Computed values

Y at the Σ17 (530)[001] symmetric tilt boundary in bcc Mo, 0.87 nm² per solute atom by DFT (PBEsol) (remark: the same calculation in r2SCAN missed its lab check) → impurity segregation energy from substitutional solution in bulk molybdenum, energetically most favourable site (negative if bound) -1.26 eV